{"formula": "sulfur–niobium neutral-atom pair in isolation", "case": "lowest electronic state found, the interaction energy over the bare nuclei's repulsion", "xc": "scalar-relativistic r2SCAN", "remark": "not checked against measurements", "screening function χ at an internuclear separation of 1.8 Å": -0.000595, "screening function χ at an internuclear separation of 2 Å": -0.00109}